{"compound": "lone Au adatom on 1.5% biaxially compressed Rh(111)", "method": "transition-state theory on RPBE with PBEsol's prefactor", "remark": "not checked against measurements", "rate per path of hopping in the easiest direction (25 °C) [s⁻¹]": 2.1e+10, "rate per path of hopping in the easiest direction (100 °C) [s⁻¹]": 4.7e+10}
{"compound": "one adsorbed Nb atom on an Re(0001) substrate", "method": "transition-state theory on RPBE with r2SCAN+rVV10's prefactor", "remark": "the same calculation in r2SCAN+rVV10 missed its lab check on barriers", "rate per path of hopping in the easiest direction (25 °C) [s⁻¹]": 7.8e+08, "rate per path of hopping in the easiest direction (100 °C) [s⁻¹]": 3.9e+09, "rate per path of hopping in the easiest direction (250 °C) [s⁻¹]": 2.4e+10, "rate per path of hopping in the easiest direction (400 °C) [s⁻¹]": 6.7e+10}